Calculations on a slab cut parallel to the (112̄0) plane of In₄P₃As (around 10 Å thick, {110} surface in the parent cubic setting, substitutional Sb on the outermost As sites) with HSEsol yield a VBM depth below vacuum of 5.44 eV. Calculations on AgAuSb₂Te₂ in Cm, #8 with PET-OMat-S (machine-learned potential) yield a θD from the mean sound velocity of 146.8 K. Calculations on Au_Hg in HgS in P4₂/mnm, #136 (1-in-16 replacement) with r²SCAN+rVV10+SOC yield an energy of substitution of 1.39 eV. With DFT (PBEsol), we obtain for B_N in Zr₂ZnN in P6₃/mmc, #194 (25% B doping) a density of states within about 0.4 eV of the Fermi energy of 0.660 states/eV per atom.